First-principles data

monoclinic Ga2O3, S incorporated on the O sublattice (S_O), O site, CN = 3 (Ga), d_avg = 1.91 Å, M = 1 μB (q = +3), 0 μB (q = +2)
functional: DD-r²SCAN
remark: one charge is never the lowest (negative U); such values missed their lab check
relaxation energy (charge +3, from the geometry of charge +2): 1.17 eV
Huang Rhys factor (charge +3, from the geometry of charge +2): 34
effective phonon energy (charge +3, along the +3/+2 configuration coordinate): 29 meV
relaxation energy (charge +2, from the geometry of charge +3): 1.29 eV
Huang Rhys factor (charge +2, from the geometry of charge +3): 36
effective phonon energy (charge +2, along the +3/+2 configuration coordinate): 30 meV

excess Ir atom in non-crystalline ZrSiO4, charge state +1, averaged over cells
functional: r2SCAN
remark: a learned potential made the glass
Bader charge of Ir (at the transition state of migration): 0.58 e
net spin moment (at the transition state of migration): 0.0 μB
distance from Ir to its nearest atom (at the transition state of migration): 2.00 Å
strain energy of the glass (at the transition state of migration): 1.66 eV